Within r2SCAN, NiAl [#221] (in tension along [221], other stresses relaxed) (remark: past the first instability in r2SCAN) is found to have a distance between the Ni-Al neighbours that the load stretches most (at 25% tensile strain) of 3.049 Å. NiAl3 [Pnma] (cementite-type structure, axes c < a < b, in tension along [001], other stresses relaxed) was studied in r2SCAN, where its distance between the Ni-Al neighbours that the load stretches most (at 12.5% tensile strain) equals 3.160 Å, its distance between the Ni-Al neighbours that the load stretches most (at 13.8% tensile strain) equals 3.221 Å, its distance between the Ni-Al neighbours that the load stretches most (at 15% tensile strain) equals 3.284 Å, its distance between the Ni-Al neighbours that the load stretches most (at 16.2% tensile strain) equals 3.353 Å and its distance between the Ni-Al neighbours that the load stretches most (at 17.5% tensile strain) equals 3.416 Å.